DFT results

Task: estimate the r²SCAN+U result for KCr3O8 (C2/m).
Answer: gap slope with pressure 11.3 meV/GPa, calculated gap slope with log volume -0.31 eV, calculated least direct gap slope with log volume 0.62 eV, log moment slope with log volume -0.04 and hydrostatic bulk modulus 27.4 GPa

Q: What does r²SCAN shifted to the HSE06 gap give for NaCa2AcO4 (I4/mmm)?
A: The refractive index at long wavelengths is 1.84, the electronic permittivity is 3.39, the refractive index at 589 nm is 1.87, the birefringence at long wavelengths is 0.005, the birefringence at 589 nm is 0.006 and the Abbe number is 40.